Relaxed structures from a DFT study of OH2 on Se's site in free-standing monolayer 2H-WSe2

They can include metastable forms and reference structures, such as a clean host or a free molecule. Learned potentials proposed many of the starting structures, and made any amorphous part.

A slab (H2OSe71W36, charge +2), relaxed in HSE06:
110
Lattice="19.7233 0 0 -9.8616 17.0809 0 0 0 19" pbc="T T F"
Se 0.03 1.914 7.591
Se 3.304 1.915 7.681
Se 6.579 1.905 7.725
Se 9.859 1.903 7.735
Se 13.139 1.905 7.724
Se 16.405 1.935 7.672
Se 1.668 4.75 7.681
Se 8.221 4.748 7.738
Se 11.5 4.749 7.738
Se -1.661 4.751 7.675
Se 4.941 4.75 7.726
Se 14.78 4.757 7.725
Se -3.293 7.591 7.727
Se 0.002 7.593 7.715
Se 3.296 7.591 7.725
Se 6.579 7.591 7.738
Se 9.861 7.591 7.743
Se 13.144 7.594 7.737
Se -4.934 10.436 7.736
Se -1.645 10.438 7.728
Se 1.647 10.438 7.729
Se 4.934 10.433 7.735
Se 8.22 10.431 7.738
Se 11.505 10.432 7.737
Se -6.578 13.28 7.728
Se -3.288 13.284 7.728
Se 0.001 13.285 7.73
Se 3.29 13.283 7.729
Se 6.576 13.272 7.725
Se 9.866 13.268 7.725
Se -8.221 16.113 7.675
Se -4.928 16.132 7.715
Se -1.642 16.134 7.729
Se 1.644 16.135 7.729
Se 4.928 16.13 7.708
Se 8.235 16.086 7.673
W 0.029 0.023 9.309
H 18.083 0.951 9.252
W 1.634 2.841 9.305
W -1.609 2.86 9.309
W 3.258 0.014 9.351
W 6.569 0.008 9.385
W 9.862 0.004 9.394
W 13.161 0.006 9.385
W 16.444 0.004 9.354
W 4.92 2.845 9.381
W 8.213 2.85 9.398
W 11.506 2.849 9.398
W 14.79 2.855 9.381
W -3.276 5.678 9.381
W -0.002 5.661 9.351
W 3.28 5.684 9.381
W 6.575 5.693 9.4
W 9.861 5.694 9.406
W 13.147 5.697 9.399
W -1.643 8.532 9.385
W 1.648 8.531 9.385
W 4.932 8.534 9.399
W 8.218 8.539 9.406
W 11.505 8.54 9.406
W 14.791 8.535 9.398
W -3.287 11.387 9.394
W 0.001 11.384 9.391
W 3.291 11.385 9.394
W 6.577 11.386 9.398
W 9.864 11.384 9.4
W 13.144 11.389 9.398
W -4.938 14.238 9.385
W -1.646 14.236 9.391
W 1.648 14.236 9.391
W 4.943 14.241 9.385
W 8.225 14.227 9.382
W -8.226 14.251 9.382
O 0.03 1.915 10.444
Se 3.235 1.903 11.015
Se 16.468 1.921 11.026
Se -1.615 4.702 11.025
Se 1.622 4.696 11.016
Se -3.278 7.578 11.05
Se 0.002 7.561 11.031
Se -6.582 13.299 11.05
Se -4.956 16.148 11.031
Se 4.954 16.145 11.042
Se 8.254 16.148 11.026
Se -8.24 16.177 11.025
Se 6.56 1.898 11.053
Se 9.859 1.898 11.06
Se 13.157 1.899 11.053
Se 4.921 4.739 11.05
Se 8.214 4.743 11.067
Se 11.507 4.744 11.066
Se 14.799 4.745 11.051
Se 3.281 7.578 11.053
Se 6.571 7.589 11.067
Se 9.861 7.591 11.07
Se 13.152 7.591 11.067
Se -4.929 10.439 11.059
Se -1.641 10.43 11.052
Se 1.644 10.43 11.052
Se 4.93 10.436 11.06
Se 8.218 10.44 11.066
Se 11.507 10.44 11.067
Se -3.293 13.29 11.052
Se 0.001 13.285 11.052
Se 3.295 13.29 11.051
Se 6.58 13.291 11.053
Se 9.866 13.29 11.051
Se -1.65 16.135 11.052
Se 1.652 16.136 11.051
H 0.039 1.921 11.409

A slab (H2OSe71W36, charge +1, net moment 1 μB), relaxed in HSE06:
110
Lattice="19.7233 0 0 -9.8616 17.0809 0 0 0 19" pbc="T T F"
Se -0.01 1.869 7.614
Se -8.14 16.063 7.621
Se 3.296 1.898 7.694
Se 6.573 1.9 7.73
Se 9.848 1.904 7.74
Se 13.115 1.911 7.731
Se 16.347 1.961 7.661
Se -1.674 4.743 7.675
Se 1.652 4.718 7.691
Se 4.929 4.741 7.733
Se 8.209 4.749 7.743
Se 11.486 4.755 7.742
Se 14.761 4.772 7.727
Se -3.295 7.588 7.728
Se 0.001 7.579 7.719
Se 3.29 7.581 7.729
Se 6.572 7.592 7.741
Se 9.853 7.596 7.746
Se 13.136 7.601 7.74
Se -4.923 10.428 7.736
Se -1.636 10.429 7.729
Se 1.652 10.432 7.73
Se 4.937 10.437 7.736
Se 8.22 10.441 7.741
Se 11.507 10.435 7.737
Se -6.554 13.26 7.73
Se -3.27 13.272 7.728
Se 0.011 13.28 7.732
Se 3.297 13.287 7.733
Se 6.587 13.294 7.725
Se 9.875 13.28 7.724
Se -4.898 16.118 7.716
Se -1.63 16.128 7.73
Se 1.645 16.136 7.733
Se 4.923 16.141 7.704
Se 8.237 16.14 7.704
H 17.969 1.029 9.257
W 1.609 2.809 9.312
W 18.05 2.857 9.314
W -9.663 17.018 9.298
W 6.585 -0.001 9.387
W 9.864 0.002 9.398
W 13.155 0.008 9.389
W 16.4 0.061 9.355
W 4.912 2.836 9.387
W 8.204 2.849 9.402
W 11.487 2.856 9.403
W 14.759 2.875 9.386
W -0.013 5.647 9.354
W 3.268 5.672 9.385
W 6.564 5.693 9.403
W 9.849 5.699 9.409
W 13.131 5.707 9.403
W 16.437 5.681 9.383
W -1.643 8.524 9.386
W 1.646 8.525 9.386
W 4.927 8.535 9.399
W 8.211 8.544 9.406
W 11.498 8.546 9.406
W 14.793 8.533 9.399
W -6.567 11.374 9.399
W -3.277 11.378 9.395
W 0.009 11.378 9.392
W 3.294 11.385 9.394
W 6.578 11.4 9.397
W 9.871 11.393 9.397
W -8.193 14.247 9.38
W -4.914 14.224 9.386
W -1.633 14.228 9.393
W 1.652 14.237 9.393
W 8.24 14.243 9.375
W 4.948 14.256 9.385
W -6.574 17.063 9.353
O -0.025 1.906 10.424
Se 3.229 1.88 11.016
Se 16.413 1.944 11.048
Se -1.63 4.699 11.032
Se 1.607 4.672 11.016
Se 0 7.55 11.03
Se -6.561 13.281 11.048
Se 3.304 13.293 11.049
Se 6.595 13.314 11.047
Se 9.875 13.305 11.044
Se -4.926 16.132 11.034
Se 4.952 16.152 11.049
Se 8.284 16.197 10.982
Se 6.555 1.892 11.056
Se 9.848 1.898 11.064
Se 13.134 1.905 11.056
Se 4.91 4.732 11.052
Se 8.203 4.745 11.069
Se 11.492 4.751 11.069
Se 14.781 4.763 11.055
Se -3.28 7.576 11.052
Se 3.276 7.571 11.052
Se 6.565 7.592 11.067
Se 9.853 7.598 11.07
Se 13.144 7.6 11.067
Se -4.919 10.431 11.06
Se -1.633 10.422 11.052
Se 1.649 10.425 11.052
Se 4.934 10.441 11.058
Se 11.507 10.445 11.067
Se 8.219 10.452 11.061
Se -3.276 13.278 11.055
Se 0.011 13.279 11.054
Se -8.162 16.132 11.079
Se -1.639 16.127 11.056
Se 1.653 16.135 11.055
H -0.013 1.92 11.386

A slab (H2OSe71W36, charge +1, net moment 1 μB), relaxed in HSE06:
110
Lattice="19.7233 0 0 -9.8616 17.0809 0 0 0 19" pbc="T T F"
Se -8.161 16.082 7.539
Se 8.158 16.066 7.544
Se 0.029 1.895 7.586
Se 3.276 1.929 7.646
Se 16.434 1.942 7.647
Se -1.653 4.748 7.633
Se 1.658 4.75 7.639
Se 0.002 7.601 7.644
Se 8.214 10.418 7.644
Se 11.512 10.419 7.643
Se -6.557 13.264 7.629
Se 6.555 13.258 7.629
Se 9.866 13.255 7.616
Se -4.922 16.141 7.649
Se 6.569 1.907 7.673
Se 9.861 1.903 7.681
Se 13.152 1.907 7.677
Se 4.933 4.743 7.669
Se 8.217 4.74 7.675
Se 11.504 4.74 7.677
Se 14.788 4.747 7.669
Se -3.288 7.59 7.656
Se 3.291 7.591 7.654
Se 6.574 7.58 7.662
Se 9.861 7.578 7.664
Se 13.149 7.583 7.662
Se -4.924 10.431 7.652
Se -1.641 10.443 7.652
Se 1.645 10.443 7.654
Se 4.926 10.428 7.651
Se -3.279 13.288 7.651
Se 0.003 13.294 7.661
Se 3.284 13.29 7.655
Se -1.639 16.141 7.668
Se 1.646 16.143 7.672
Se 4.925 16.143 7.653
W 9.878 16.962 9.131
W 3.258 0.009 9.283
W 6.57 0.005 9.325
W 9.863 0.003 9.337
W 13.161 0.007 9.332
W 16.456 0 9.293
H 18.14 0.982 9.327
W 4.909 2.846 9.331
W 8.211 2.848 9.341
W 11.509 2.848 9.343
W -1.586 2.884 9.302
W 1.61 2.866 9.294
W 14.801 2.856 9.338
W -3.279 5.691 9.321
W -0.003 5.692 9.297
W 3.283 5.697 9.321
W 6.572 5.691 9.334
W 9.861 5.69 9.336
W 13.15 5.695 9.334
W -4.93 8.537 9.32
W -1.642 8.543 9.312
W 1.647 8.541 9.313
W 4.93 8.537 9.32
W 8.217 8.534 9.32
W 11.506 8.535 9.32
W -3.286 11.389 9.314
W 0.002 11.39 9.317
W 3.291 11.389 9.316
W 6.574 11.378 9.306
W 9.864 11.373 9.295
W 13.149 11.381 9.305
W -8.211 14.232 9.267
W -4.936 14.232 9.302
W -1.644 14.238 9.323
W 1.649 14.239 9.325
W 4.941 14.236 9.307
W 8.214 14.211 9.266
O 0.013 2.206 10.545
Se 9.868 13.284 10.932
Se 8.274 16.112 10.929
Se -8.264 16.16 10.916
Se 3.223 1.889 10.965
Se 6.555 1.896 10.995
Se 9.859 1.898 11.003
Se 13.161 1.899 11.001
Se 16.475 1.914 10.989
Se 1.63 4.747 10.971
Se 4.92 4.744 10.991
Se 8.213 4.746 11.001
Se 11.507 4.748 11.001
Se -1.626 4.754 10.98
Se 14.801 4.754 10.994
Se -3.282 7.596 10.979
Se 0.002 7.59 10.969
Se 3.284 7.596 10.982
Se 6.573 7.594 10.988
Se 9.861 7.595 10.989
Se 13.15 7.598 10.989
Se -4.932 10.443 10.975
Se -1.643 10.441 10.977
Se 1.646 10.44 10.977
Se 4.934 10.439 10.977
Se 8.223 10.44 10.97
Se 11.504 10.441 10.971
Se -6.589 13.292 10.956
Se -3.297 13.29 10.975
Se 0.001 13.286 10.983
Se 3.301 13.288 10.978
Se 6.59 13.283 10.959
Se -4.962 16.137 10.958
Se -1.652 16.132 10.991
Se 1.653 16.132 10.993
Se 4.965 16.135 10.973
H 0.02 2.505 11.461

A slab (H2OSe71W36), relaxed in HSE06:
110
Lattice="19.7233 0 0 -9.8616 17.0809 0 0 0 19" pbc="T T F"
Se 16.35 1.853 7.503
Se -1.648 4.842 7.503
Se 14.765 4.761 7.547
Se 3.293 1.898 7.632
Se 6.576 1.896 7.596
Se 9.848 1.891 7.579
Se 13.107 1.883 7.557
Se 4.911 4.746 7.638
Se 8.195 4.752 7.599
Se 11.475 4.752 7.566
Se -3.295 7.635 7.557
Se 0.022 7.577 7.623
Se 3.284 7.564 7.649
Se 6.558 7.595 7.63
Se 9.838 7.605 7.598
Se 13.128 7.614 7.566
Se -1.625 10.438 7.593
Se 1.662 10.425 7.628
Se 4.937 10.435 7.646
Se -4.932 10.454 7.579
Se 8.207 10.451 7.63
Se 11.488 10.455 7.599
Se -6.572 13.285 7.596
Se -3.272 13.279 7.587
Se 0.02 13.274 7.604
Se 3.308 13.276 7.628
Se 6.597 13.302 7.649
Se 9.851 13.301 7.638
Se -8.215 16.127 7.632
Se -4.913 16.122 7.593
Se -1.631 16.122 7.587
Se 1.653 16.116 7.593
Se 4.954 16.12 7.623
Se -0.034 1.917 7.717
Se 1.65 4.668 7.668
Se 8.287 16.165 7.668
W 17.878 2.963 9.145
W 13.144 0.007 9.249
W 14.751 2.842 9.199
W 11.49 2.851 9.23
W -3.304 5.732 9.199
W 9.85 5.697 9.248
W 13.126 5.707 9.214
W -1.652 8.541 9.249
W 11.496 8.548 9.248
W 14.781 8.552 9.23
W -3.279 11.383 9.247
W 0.008 17.076 9.247
W 0.095 0.008 9.344
W 16.452 0.036 9.272
W 1.684 2.761 9.344
W 4.956 2.834 9.282
W 8.221 2.845 9.252
W -0.023 5.662 9.272
W 3.266 5.666 9.318
W 6.569 5.692 9.285
W 1.647 8.531 9.296
W 4.925 8.531 9.305
W 8.211 8.545 9.282
W -6.572 11.386 9.252
W 0.007 11.38 9.271
W 3.29 11.386 9.297
W 6.58 11.397 9.305
W 9.861 11.393 9.285
W -8.195 14.218 9.283
W -4.914 14.221 9.254
W -1.632 14.227 9.253
W 1.653 14.231 9.271
W 4.94 14.236 9.296
W 8.232 14.266 9.318
W -6.536 17.059 9.275
W -3.268 17.072 9.253
H -0.961 2.452 10.427
O 0.524 1.596 10.714
Se 6.611 1.882 10.925
Se 9.87 1.897 10.905
Se 13.134 1.916 10.892
Se 16.391 1.951 10.883
Se 8.228 4.738 10.924
Se 11.505 4.749 10.892
Se -1.712 4.757 10.883
Se 14.773 4.756 10.854
Se -3.31 7.595 10.893
Se -0.024 7.573 10.925
Se 9.868 7.588 10.92
Se 13.145 7.589 10.892
Se -4.926 10.431 10.905
Se -1.648 10.429 10.919
Se 11.516 10.433 10.924
Se -6.542 13.261 10.926
Se -3.272 13.273 10.914
Se 0.004 13.283 10.926
Se -4.888 16.107 10.924
Se -1.625 16.125 10.914
Se 1.649 16.14 10.919
Se 4.934 16.162 10.925
Se 3.382 1.858 10.963
Se 1.594 4.683 10.964
Se 4.939 4.731 10.955
Se 3.276 7.576 10.968
Se 6.579 7.585 10.953
Se 1.637 10.435 10.951
Se 4.932 10.438 10.961
Se 8.226 10.437 10.953
Se 3.287 13.293 10.951
Se 6.582 13.302 10.968
Se 9.878 13.285 10.955
Se -8.136 16.07 10.963
Se 8.247 16.206 10.964
H 1.008 1.315 11.497

A slab (H2OSe71W36), relaxed in HSE06:
110
Lattice="19.7233 0 0 -9.8616 17.0809 0 0 0 19" pbc="T T F"
Se 13.113 1.886 7.747
Se 16.371 1.878 7.74
Se -1.659 4.811 7.74
Se 11.473 4.755 7.743
Se 14.763 4.762 7.74
Se -3.295 7.629 7.747
Se 13.124 7.614 7.743
Se 3.292 1.898 7.799
Se 6.578 1.895 7.76
Se 9.849 1.892 7.751
Se 4.904 4.75 7.811
Se 8.191 4.755 7.769
Se 0.015 7.564 7.819
Se 3.278 7.562 7.831
Se 6.552 7.598 7.803
Se 9.832 7.609 7.77
Se -1.624 10.433 7.773
Se 1.66 10.421 7.809
Se 4.933 10.437 7.824
Se -4.932 10.452 7.751
Se 8.201 10.454 7.803
Se 11.483 10.457 7.769
Se -6.57 13.284 7.76
Se -3.269 13.277 7.757
Se 0.023 13.272 7.78
Se 3.311 13.279 7.809
Se 6.595 13.308 7.831
Se 9.844 13.306 7.811
Se -8.215 16.128 7.799
Se -4.912 16.121 7.76
Se -1.627 16.12 7.757
Se 1.658 16.118 7.773
Se 4.962 16.133 7.819
Se -0.059 1.932 7.935
Se 1.635 4.671 7.857
Se 8.277 16.176 7.857
W 13.142 0.009 9.438
W 4.96 2.832 9.449
W 8.218 2.846 9.42
W 11.483 2.854 9.408
W 14.738 2.852 9.403
W 17.88 2.962 9.431
W 9.844 5.701 9.42
W 13.118 5.712 9.398
W 16.404 5.738 9.403
W -1.655 8.542 9.438
W 11.49 8.552 9.42
W 14.775 8.556 9.408
W -6.574 11.388 9.42
W -3.28 11.383 9.421
W 0.006 11.38 9.45
W -8.191 14.216 9.449
W -4.913 14.22 9.42
W -1.631 14.227 9.425
W 1.653 14.232 9.45
W -6.538 17.06 9.443
W -3.266 17.072 9.42
W 0.007 17.077 9.421
W 16.452 0.043 9.482
W 1.699 2.759 9.522
W -0.029 5.659 9.482
W 3.263 5.664 9.501
W 6.566 5.693 9.456
W 1.645 8.53 9.481
W 4.922 8.531 9.482
W 8.206 8.547 9.454
W 3.288 11.387 9.477
W 6.578 11.399 9.482
W 9.857 11.395 9.456
W 4.94 14.238 9.481
W 8.231 14.27 9.501
W -9.758 17.076 9.522
O 0.674 1.509 10.873
H -1.121 2.544 10.863
Se 3.393 1.854 11.134
Se 6.61 1.88 11.093
Se 9.86 1.899 11.078
Se 13.111 1.917 11.081
Se 16.327 1.945 11.111
Se 4.942 4.724 11.127
Se 8.223 4.738 11.093
Se -1.739 4.816 11.112
Se 11.491 4.754 11.07
Se 14.75 4.769 11.054
Se -3.323 7.615 11.081
Se -0.024 7.584 11.12
Se 6.578 7.585 11.127
Se 9.862 7.591 11.092
Se 13.134 7.599 11.07
Se -4.932 10.439 11.078
Se -1.651 10.436 11.099
Se 1.636 10.438 11.132
Se 4.931 10.438 11.14
Se 8.226 10.439 11.127
Se 11.513 10.438 11.093
Se -6.542 13.263 11.093
Se -3.274 13.276 11.084
Se 0.001 13.285 11.102
Se 3.284 13.292 11.132
Se 9.885 13.286 11.127
Se -8.127 16.063 11.134
Se -4.889 16.108 11.089
Se -1.629 16.125 11.084
Se 1.641 16.14 11.099
Se 4.926 16.156 11.12
Se 1.603 4.671 11.159
Se 3.277 7.575 11.15
Se 6.584 13.302 11.15
Se 8.261 16.204 11.159
H -0.092 1.951 11.26

A slab (H2OSe71W36, charge -1, net moment 1 μB), relaxed in r2SCAN+rVV10:
110
Lattice="19.7951 0 0 -9.8975 17.143 0 0 0 19" pbc="T T F"
Se 16.389 1.852 7.505
Se -1.658 4.878 7.507
Se 3.322 1.895 7.629
Se 6.602 1.901 7.613
Se 9.881 1.896 7.598
Se 13.144 1.888 7.578
Se 8.224 4.768 7.621
Se 11.517 4.77 7.587
Se 14.82 4.776 7.581
Se 0.018 7.612 7.644
Se 9.871 7.634 7.622
Se 13.174 7.641 7.587
Se -3.312 7.672 7.578
Se -4.95 10.495 7.599
Se -1.631 10.479 7.614
Se 1.668 10.464 7.648
Se 11.529 10.493 7.621
Se -6.594 13.332 7.613
Se -3.281 13.326 7.603
Se 0.019 13.322 7.625
Se 3.318 13.323 7.647
Se -8.231 16.179 7.632
Se -4.925 16.176 7.61
Se -1.634 16.178 7.604
Se 1.657 16.172 7.614
Se 4.964 16.178 7.645
Se 1.646 4.684 7.689
Se 4.93 4.76 7.655
Se 3.294 7.59 7.669
Se 6.58 7.622 7.65
Se 4.954 10.473 7.667
Se 8.236 10.49 7.65
Se 6.621 13.352 7.669
Se 9.888 13.351 7.655
Se 8.313 16.232 7.688
Se -0.078 1.952 7.782
W 14.799 2.826 9.225
W 17.84 3.029 9.178
W 13.167 5.731 9.239
W -3.298 5.769 9.225
W 13.186 0.006 9.274
W 16.498 0.047 9.293
W 1.729 2.753 9.348
W 4.971 2.837 9.3
W 8.25 2.851 9.274
W 11.522 2.862 9.254
W -0.041 5.691 9.293
W 3.28 5.683 9.336
W 6.589 5.711 9.307
W 9.887 5.717 9.272
W -1.661 8.577 9.273
W 1.651 8.565 9.318
W 4.942 8.561 9.327
W 8.236 8.578 9.305
W 11.539 8.578 9.272
W 14.828 8.589 9.254
W -6.593 11.43 9.274
W -3.291 11.428 9.27
W 0.009 11.423 9.294
W 3.301 11.427 9.32
W 6.604 11.439 9.327
W 9.895 11.437 9.307
W -8.221 14.276 9.3
W -4.925 14.269 9.273
W -1.64 14.28 9.275
W 1.659 14.28 9.294
W 4.954 14.286 9.318
W 8.264 14.319 9.336
W -9.776 17.13 9.348
W -6.558 17.12 9.29
W -3.273 17.131 9.273
W 0.005 17.135 9.27
H -1.02 2.488 10.408
O 0.508 1.614 10.678
Se 6.633 1.886 10.947
Se 9.9 1.901 10.932
Se 13.17 1.92 10.922
Se 16.423 1.942 10.935
Se -1.719 4.804 10.933
Se 8.255 4.753 10.947
Se 11.545 4.766 10.92
Se 14.826 4.773 10.871
Se -3.327 7.634 10.922
Se -0.024 7.606 10.95
Se 9.9 7.617 10.944
Se 13.191 7.618 10.92
Se -4.945 10.475 10.931
Se -1.654 10.47 10.944
Se 11.557 10.474 10.947
Se -6.566 13.313 10.947
Se -3.283 13.321 10.94
Se -4.904 16.164 10.942
Se -1.631 16.182 10.94
Se 1.652 16.196 10.944
Se 4.948 16.218 10.949
Se 3.4 1.855 10.996
Se 1.591 4.685 10.97
Se 4.953 4.742 10.977
Se 3.285 7.598 10.991
Se 6.6 7.611 10.978
Se 1.643 10.473 10.976
Se 4.949 10.476 10.986
Se 8.255 10.478 10.978
Se 0.002 13.332 10.951
Se 3.298 13.34 10.977
Se 9.916 13.339 10.977
Se 6.609 13.355 10.991
Se -8.158 16.13 10.993
Se 8.285 16.28 10.972
H 0.953 1.358 11.495

A slab (H2OSe71W36, charge -1, net moment 1 μB), relaxed in r2SCAN+rVV10:
110
Lattice="19.7951 0 0 -9.8975 17.143 0 0 0 19" pbc="T T F"
Se 3.366 1.87 7.782
Se 6.622 1.893 7.801
Se 9.893 1.892 7.794
Se 13.161 1.893 7.799
Se 16.421 1.884 7.777
Se -1.69 4.842 7.794
Se 8.221 4.768 7.815
Se 11.513 4.771 7.794
Se 14.809 4.776 7.803
Se 9.864 7.637 7.819
Se 13.168 7.642 7.791
Se -3.317 7.665 7.797
Se -4.951 10.494 7.798
Se -1.628 10.47 7.819
Se 11.523 10.497 7.816
Se -6.59 13.334 7.802
Se -3.27 13.32 7.796
Se 0.032 13.316 7.825
Se -8.228 16.189 7.83
Se -4.91 16.167 7.8
Se -1.618 16.171 7.797
Se 1.673 16.172 7.82
Se 1.618 4.671 7.921
Se 4.92 4.755 7.857
Se 0.01 7.599 7.858
Se 3.286 7.576 7.877
Se 6.572 7.62 7.852
Se 1.671 10.455 7.856
Se 4.953 10.471 7.872
Se 8.23 10.494 7.85
Se 3.329 13.326 7.854
Se 6.623 13.361 7.878
Se 9.883 13.362 7.858
Se 4.987 16.196 7.876
Se 8.312 16.253 7.903
Se -0.081 1.995 8.034
W 13.189 0.008 9.492
W 16.516 0.06 9.54
W 1.827 2.697 9.545
W 4.985 2.814 9.49
W 8.26 2.848 9.467
W 14.793 2.842 9.465
W 11.52 2.861 9.46
W 17.839 3.014 9.516
W -0.078 5.706 9.531
W 3.271 5.671 9.546
W 6.586 5.704 9.504
W 9.877 5.72 9.471
W 13.155 5.737 9.453
W 16.457 5.777 9.464
W -1.659 8.577 9.489
W 1.648 8.555 9.529
W 4.936 8.556 9.532
W 8.231 8.58 9.504
W 11.53 8.585 9.471
W 14.819 8.595 9.459
W -6.599 11.435 9.468
W -3.288 11.427 9.468
W 0.01 11.42 9.497
W 3.305 11.428 9.526
W 6.603 11.443 9.532
W 9.892 11.442 9.504
W -8.211 14.279 9.493
W -4.916 14.262 9.463
W -1.629 14.274 9.471
W 1.667 14.279 9.499
W 4.961 14.288 9.532
W 8.264 14.333 9.548
W -6.536 17.124 9.481
W -3.259 17.125 9.463
W 0.014 17.133 9.469
W 0.127 -0.001 9.552
O 0.664 1.551 10.861
H -1.173 2.604 10.945
H -0.17 2.073 11.001
Se 6.648 1.878 11.139
Se 9.898 1.898 11.133
Se 13.148 1.921 11.141
Se 8.249 4.749 11.144
Se 11.527 4.77 11.125
Se 14.791 4.788 11.112
Se 9.893 7.62 11.144
Se 13.176 7.632 11.126
Se -3.345 7.662 11.139
Se -4.952 10.486 11.129
Se 11.553 10.482 11.144
Se -6.561 13.318 11.141
Se -3.277 13.321 11.135
Se -4.891 16.156 11.131
Se -1.624 16.176 11.135
Se 3.453 1.826 11.223
Se 16.352 1.937 11.215
Se 1.578 4.647 11.171
Se 4.953 4.724 11.173
Se -1.765 4.876 11.19
Se -0.024 7.621 11.179
Se 3.284 7.584 11.2
Se 6.597 7.605 11.177
Se -1.655 10.477 11.15
Se 1.646 10.471 11.18
Se 4.95 10.472 11.191
Se 8.255 10.48 11.179
Se 0.007 13.329 11.153
Se 3.301 13.337 11.186
Se 9.925 13.346 11.173
Se 6.616 13.356 11.202
Se -8.143 16.136 11.182
Se 1.651 16.192 11.153
Se 4.948 16.212 11.173
Se 8.315 16.286 11.203

A slab (H2OSe71W36, charge -1, net moment 1 μB), relaxed in r2SCAN+rVV10:
110
Lattice="19.7951 0 0 -9.8975 17.143 0 0 0 19" pbc="T T F"
Se 16.407 1.85 7.422
Se -1.645 4.863 7.424
Se -0.05 1.936 7.505
Se 6.59 1.903 7.542
Se 9.88 1.899 7.525
Se 13.158 1.888 7.499
Se 8.226 4.77 7.55
Se 11.52 4.768 7.511
Se 14.822 4.777 7.476
Se 9.875 7.633 7.548
Se 13.178 7.64 7.512
Se -3.304 7.66 7.5
Se -4.952 10.494 7.527
Se -1.631 10.478 7.538
Se -6.601 13.342 7.544
Se -3.288 13.33 7.537
Se 0.017 13.323 7.549
Se -4.942 16.186 7.541
Se -1.642 16.182 7.536
Se 1.656 16.173 7.537
Se 3.284 1.911 7.598
Se 1.67 4.658 7.632
Se 4.934 4.771 7.581
Se 0.029 7.61 7.555
Se 3.298 7.597 7.591
Se 6.583 7.627 7.583
Se 1.668 10.464 7.577
Se 4.955 10.474 7.596
Se 8.235 10.488 7.583
Se 11.529 10.492 7.551
Se 3.318 13.323 7.576
Se 6.618 13.347 7.591
Se 9.883 13.343 7.583
Se -8.263 16.203 7.601
Se 4.97 16.169 7.553
Se 8.351 16.228 7.635
W 17.996 2.938 9.03
W 14.82 2.854 9.131
W -3.309 5.737 9.132
W 13.199 0.001 9.19
W 16.504 0.035 9.197
W 4.981 2.869 9.231
W 8.246 2.852 9.202
W 11.535 2.86 9.175
W -0.023 5.687 9.199
W 6.593 5.715 9.238
W 9.892 5.718 9.199
W 13.183 5.722 9.158
W -1.649 8.568 9.192
W 1.651 8.559 9.243
W 8.242 8.575 9.237
W 11.542 8.575 9.2
W 14.839 8.58 9.177
W -6.595 11.434 9.204
W -3.292 11.423 9.197
W 0.006 11.424 9.22
W 3.302 11.427 9.25
W 9.895 11.434 9.239
W -4.936 14.28 9.207
W -1.638 14.279 9.204
W 1.656 14.282 9.219
W 4.96 14.29 9.243
W 11.554 14.252 9.234
W -6.56 17.122 9.233
W -3.287 17.134 9.206
W 0.008 17.139 9.196
W 0.115 0.165 9.288
W 1.572 2.682 9.286
W 3.305 5.705 9.268
W 4.937 8.565 9.259
W 6.598 11.443 9.259
W 8.258 14.287 9.27
H -0.893 2.395 10.287
O 0.538 1.604 10.842
Se 13.199 1.922 10.831
Se 16.486 1.954 10.797
Se -1.696 4.739 10.797
Se 11.556 4.762 10.841
Se 14.841 4.765 10.796
Se -3.312 7.607 10.833
Se 13.201 7.611 10.842
Se 3.383 1.877 10.911
Se 6.625 1.89 10.88
Se 9.907 1.905 10.855
Se 1.595 4.663 10.883
Se 4.959 4.755 10.915
Se 8.261 4.755 10.876
Se -0.022 7.588 10.872
Se 3.282 7.608 10.929
Se 6.603 7.615 10.909
Se 9.908 7.614 10.876
Se -4.944 10.468 10.857
Se -1.653 10.462 10.868
Se 1.64 10.471 10.902
Se 4.947 10.478 10.92
Se 8.253 10.475 10.91
Se 11.56 10.469 10.878
Se -6.572 13.319 10.883
Se -3.286 13.321 10.866
Se 0.002 13.332 10.88
Se 3.299 13.345 10.901
Se 9.908 13.329 10.917
Se 6.599 13.355 10.93
Se -8.183 16.136 10.912
Se -4.913 16.171 10.885
Se -1.632 16.185 10.866
Se 1.66 16.201 10.866
Se 4.963 16.225 10.871
Se 8.306 16.293 10.882
H 1.089 1.286 11.578
